{"formula": "Co3 Nb2 Ta1", "sg": "No. 123", "case": "vanadium incorporated on the Nb sublattice, on 1 of 8 sublattice sites", "xc": "GGA-PBEsol", "DOS near EF (about ±0.4 eV) [states/eV per atom]": 1.191, "spin polarization near the Fermi level [%]": -4.12, "net spin magnetic moment per cell [Bohr magnetons]": 19.41, "maximum site-projected spin moment [Bohr magnetons]": 1.331}
{"formula": "B1 Ga1 Sb2", "sg": "No. 156", "case": "neutral Ga on the Sb site (Ga(Sb)) (next to 4 B), 32-atom supercell", "xc": "WC", "DOS near EF (about ±0.4 eV) [states/eV per atom]": 0.141}
{"formula": "WMoC2", "sg": "Imm2", "case": "(100) surface, 7.3 Å film", "xc": "GGA-PBE", "E_surf [J m-2]": 3.53}
{"formula": "In2 S2 Se1", "sg": "No. 5", "case": "(100) surface, slab thickness = 19.8 Å", "xc": "rVV10", "VBM depth below vacuum [eV]": 6.04}
{"formula": "C2 Si3", "sg": "No. 160", "case": "B incorporated on the C sublattice (B(C)) (site 4 of 4), dopant: B, 6.25%", "xc": "GGA-PBEsol", "DOS near EF (about ±0.4 eV) [states/eV per atom]": 0.177}
{"formula": "wakefieldite (YVO4)", "case": "(110) surface, slab thickness = 5.0 Å", "xc": "GGA-PBEsol", "electron affinity (EA) [eV]": 4.45}
{"formula": "Pb2 S3 Se1 Sn2", "sg": "No. 123", "xc": "LDA", "maximum phonon frequency at Γ (simulation cell) [cm^-1]": 134.3}
{"formula": "NaBaBi", "sg": "P-62m", "case": "(10-10) surface, 14.8 Å film", "xc": "PBE+D3(BJ)", "theoretical bandgap [eV]": 0.37}
{"formula": "O6 Sn1 Sr2 Ti1", "sg": "No. 87", "xc": "PBE+U", "theoretical bandgap [eV]": 2.62}
{"formula": "Ga2Al2SiO8", "sg": "C2/m", "xc": "MACE-MPA-0+D3(BJ) (machine-learned potential)", "bulk modulus B0 [GPa]": 174}
{"formula": "S4 Sn1 Zr1", "sg": "No. 10", "case": "2D sheet, 1 monolayer", "xc": "LDA", "remark": "doubtful: it includes the strain energy of another functional's geometry", "ΔHf [eV/atom]": -0.97}
{"formula": "Mo1 Se3 Te1 W1", "case": "2D sheet", "xc": "MACE-MPA-0 (machine-learned potential)", "ΔE_mix vs. isostructural 2D W2Se3Te and 2D Mo2Se3Te [meV/atom]": 2.954}
{"formula": "Cu1 In2 P1 S2", "sg": "No. 119", "case": "(100) surface, slab thickness = 6.0 Å", "xc": "PBE+D3(BJ)", "remark": "doubtful", "vacuum work function [eV]": 4.40}
{"formula": "Al1 B2", "case": "(10-11) slab, t ≈ 12 Å, outermost Al atoms replaced with Mn", "xc": "GGA-PBEsol", "magnetic moment [μB per atom]": 0.32}
{"formula": "Cs1 Cu1 O1", "sg": "No. 63", "xc": "MACE-MPA-0+D3(BJ) (machine-learned potential)", "ΔHf [eV/atom]": -1.03}
{"formula": "O2 Zr1", "case": "(001) slab, thickness t ≈ 8 Å", "xc": "HSE06", "theoretical bandgap [eV]": 5.52}
{"formula": "Lu1 O7 Sc1 Si2", "sg": "No. 5", "case": "Cd incorporated on the Sc sublattice (Cd(Sc)), on 1 of 4 sublattice sites", "xc": "RPBE", "remark": "doubtful: it includes the strain energy of another functional's geometry", "substitution energy E_sub [eV]": 7.79}
{"formula": "AlB2-type TiB2", "case": "neutral N interstitial (N(i)), 24-atom supercell", "xc": "r²SCAN", "DOS near EF (about ±0.4 eV) [states/eV per atom]": 0.191}
{"formula": "Hf1 O4 Ti1", "sg": "No. 119", "case": "(100) surface, slab thickness = 7.8 Å", "xc": "HSE06", "VBM depth below vacuum [eV]": 7.92}
{"formula": "SnGe", "sg": "P3m1", "xc": "GGA-PBE", "DOS near EF (about ±0.4 eV) [states/eV per atom]": 0.149}
{"formula": "O3 W1", "sg": "No. 63", "case": "Nb incorporated on the W sublattice (Nb(W)), dopant: Nb, 12.5%", "xc": "GGA-PBEsol", "a-axis length [angstrom]": 5.459, "unit-cell parameter b [angstrom]": 5.468, "c lattice constant [angstrom]": 7.549, "average of the 6 shortest interatomic distances from the doping site [angstrom]": 1.973, "volume change per atom [%]": 0.821}
{"formula": "Ge4 Se1 Te3", "case": "Sb incorporated on the Te sublattice (Sb(Te)) (site 2 of 2) in a sheet, dopant: Sb, 8.33%", "xc": "PW91", "remark": "doubtful", "vacuum work function [eV]": 4.52}
{"formula": "Ni1 Si2", "case": "(111) slab, t ≈ 9 Å, outermost Si atoms replaced with W", "xc": "GGA-PBEsol", "spin polarization near the Fermi level [%]": 41.56}
{"formula": "Ni1 Ru1 Si1", "sg": "No. 189", "case": "(10-10) surface, slab thickness = 17.3 Å", "xc": "GGA-PBEsol", "DOS near EF (about ±0.2 eV) [states/eV per atom]": 1.051}